Calculated properties

Within r2SCAN+D3(BJ), Ca2SiGeO6 [No. 225] (remark: doubtful: the cell and its end members may not have kept one structure) is found to have a mixing energy relative to CaSiO3 and CaGeO3 in the Pm-3m structure of 1.313 meV atom⁻¹.